Computed values

We ran ωB97M-V/C-PCM//B3LYP-D4 with no outer waters on the reaction of [Sb(OH)6]⁻ with H3PO4 in water to give [Sb(H2PO4)(OH)5]⁻ and H2O (ligand, in any protonation state: phosphate) (remark: not checked against measurements, and ωB97M-V/SMD's mean absolute error on binding constants is 9.3 log units) and found that its log10 of the equilibrium constant at 25 °C is 8.8.

When the reaction [As(C2H3O2)(OH)2] + C2H4O2 ⇌ [As(C2H3O2)2(OH)] + H2O in aqueous solution (ligand, in any protonation state: acetate) is calculated with r²SCAN-D4/SMD//B3LYP-D4 with no outer waters (remark: not checked against measurements, and ωB97M-V/SMD's mean absolute error on binding constants is 9.3 log units), the log10 of the equilibrium constant at 25 °C is -3.5.

We ran ωB97M-V/C-PCM//B3LYP-D4 with no outer waters on the reaction [Sn(C2H3O2)(OH)3(H2O)2] + C2H4O2 ⇌ [Sn(C2H3O2)2(OH)2(H2O)2] + H2O in aqueous solution (ligand, in any protonation state: acetate) (remark: not checked against measurements, and ωB97M-V/SMD's mean absolute error on binding constants is 9.3 log units) and found that its log10 of the equilibrium constant at 25 °C is 2.5.

We ran r²SCAN-D4/SMD//B3LYP-D4 with 12 explicit outer waters on the reaction [WO2(C2H3O2)(OH)(H2O)2] + C2H4O2 ⇌ [WO2(C2H4O2)2(OH)2] + H2O in aqueous solution (ligand, in any protonation state: acetate) (remark: not checked against measurements, and ωB97M-V/SMD's mean absolute error on binding constants is 2.5 log units) and found that its log10 of the equilibrium constant at 25 °C is -4.1.

When the reaction of [Te(C3H2O4)(OH)5]⁻ with C3H4O4 in water to give [TeO(C3H3O4)2(OH)3]⁻ and H2O (ligand, in any protonation state: malonate) is calculated with ωB97M-V/SMD//B3LYP-D4 with no outer waters (remark: not checked against measurements, and ωB97M-V/SMD's mean absolute error on binding constants is 9.3 log units), the log10 of the equilibrium constant at 25 °C is -5.2 and the standard Gibbs energy of reaction at 25 °C is 29.7 kJ/mol.

We ran r²SCAN-D4/SMD//B3LYP-D4 with no outer waters on [Ge(OH)6]²⁻(aq) + C6H6O(aq) ⇌ [Ge(C6H5O)(OH)5]²⁻(aq) + H2O (ligand, in any protonation state: phenolate) (remark: not checked against measurements, and ωB97M-V/SMD's mean absolute error on binding constants is 9.3 log units) and found that its log10 of the equilibrium constant at 25 °C is 0.7.

We ran r²SCAN-D4/SMD//B3LYP-D4 with no outer waters on [Ge(OH)6]²⁻(aq) + C9H7NO(aq) ⇌ [Ge(C9H6NO)(OH)5]²⁻(aq) + H2O (ligand, in any protonation state: 8-hydroxyquinolinate) (remark: not checked against measurements, and ωB97M-V/SMD's mean absolute error on binding constants is 9.3 log units) and found that its log10 of the equilibrium constant at 25 °C is 0.4.

We ran ωB97M-V/SMD//B3LYP-D4 with 12 explicit outer waters on the aqueous equilibrium [Sb(OH)6]⁻ + C3H4O4 ⇌ [Sb(C3H2O4)(OH)4]⁻ + 2 H2O (ligand, in any protonation state: malonate) (remark: not checked against measurements, and ωB97M-V/SMD's mean absolute error on binding constants is 2.5 log units) and found that its log10 of the equilibrium constant at 25 °C is 5.4 and its standard Gibbs energy of reaction at 25 °C is -30.8 kJ/mol.

We ran r²SCAN-D4/SMD//B3LYP-D4 with 12 explicit outer waters on the substitution equilibrium [TiO(C2H3O2)(OH)3(H2O)]²⁻ + C2H4O2 ⇄ [TiO(C2H3O2)2(OH)2]²⁻ + 2 H2O in aqueous medium (ligand, in any protonation state: acetate) (remark: not checked against measurements, and ωB97M-V/SMD's mean absolute error on binding constants is 2.5 log units) and found that its log10 of the equilibrium constant at 25 °C is 2.7.

When the ligand exchange [Zr(OH)4(H2O)2] + C7H5NO4 → [Zr(C7H3NO4)(OH)2(H2O)2] + 2 H2O in water (ligand, in any protonation state: dipicolinate) is calculated with ωB97M-V/SMD//B3LYP-D4 with no outer waters (remark: not checked against measurements, and ωB97M-V/SMD's mean absolute error on binding constants is 9.3 log units), the log10 of the equilibrium constant at 25 °C is 18.7 and the standard Gibbs energy of reaction at 25 °C is -106.8 kJ/mol.

We ran ωB97M-V/SMD//B3LYP-D4 with 12 explicit outer waters plus a DLPNO-CCSD(T) correction found without them on the ligand exchange [Sb(H2PO4)(OH)2(H2O)2] + H3PO4 → [Sb(H2PO4)2(OH)(H2O)] + 2 H2O in water (ligand, in any protonation state: phosphate) (remark: not checked against measurements, and ωB97M-V/SMD's mean absolute error on binding constants is 2.5 log units) and found that its log10 of the equilibrium constant at 25 °C is 3.0.

We ran ωB97M-V/C-PCM//B3LYP-D4 with no outer waters on the aqueous equilibrium [Mo(OH)4(H2O)2] + H3PO4 ⇌ [MoO(HPO4)(H2O)4] + H2O (ligand, in any protonation state: phosphate) (remark: not checked against measurements, and ωB97M-V/SMD's mean absolute error on binding constants is 9.3 log units) and found that its log10 of the equilibrium constant at 25 °C is 7.3.

We ran PBE0-D3(BJ)/SMD//B3LYP-D4 with no outer waters on aqueous [WO3(H3SiO4)]⁻ + H4SiO4 ⇌ [WO2(H3SiO4)2(OH)]⁻ (ligand, in any protonation state: silicate) (remark: not checked against measurements, and ωB97M-V/SMD's mean absolute error on binding constants is 9.3 log units) and found that its log10 of the equilibrium constant at 25 °C is -0.8.

When the reaction [MoO2(C2O4)2]²⁻ + C2H2O4 ⇌ [MoO2(C2HO4)2(C2O4)]²⁻ in aqueous solution (ligand, in any protonation state: oxalate) is calculated with r²SCAN-D4/SMD//B3LYP-D4 with no outer waters (remark: not checked against measurements, and ωB97M-V/SMD's mean absolute error on binding constants is 9.3 log units), the log10 of the equilibrium constant at 25 °C is -4.3.

When aqueous [As(C3H2O4)(OH)4]⁻ + C3H4O4 ⇌ [As(C3H3O4)2(OH)4]⁻ (ligand, in any protonation state: malonate) is calculated with ωB97M-V/SMD//B3LYP-D4 with 12 explicit outer waters (remark: not checked against measurements, and ωB97M-V/SMD's mean absolute error on binding constants is 2.5 log units), the log10 of the equilibrium constant at 25 °C is -0.3 and the standard Gibbs energy of reaction at 25 °C is 1.7 kJ/mol.

We ran ωB97M-V/SMD//B3LYP-D4 with 12 explicit outer waters on the reaction [Sb(C2H4NO2)(OH)2(H2O)] + C2H5NO2 ⇌ [Sb(C2H4NO2)2(OH)(H2O)] + H2O in aqueous solution (ligand, in any protonation state: glycinate) (remark: not checked against measurements, and ωB97M-V/SMD's mean absolute error on binding constants is 2.5 log units; a species may have a lower form) and found that its log10 of the equilibrium constant at 25 °C is 1.9 and its standard Gibbs energy of reaction at 25 °C is -11.1 kJ/mol.

When the aqueous equilibrium [RuO(OH)4] + C2H5NO2 ⇌ [RuO3(C2H5NO2)(H2O)] + H2O (ligand, in any protonation state: glycinate) is calculated with ωB97M-V/SMD//B3LYP-D4 with 12 explicit outer waters (remark: not checked against measurements, and ωB97M-V/SMD's mean absolute error on binding constants is 2.5 log units; a structure keeps a stray imaginary mode), the log10 of the equilibrium constant at 25 °C is 2.5 and the standard Gibbs energy of reaction at 25 °C is -14.3 kJ/mol.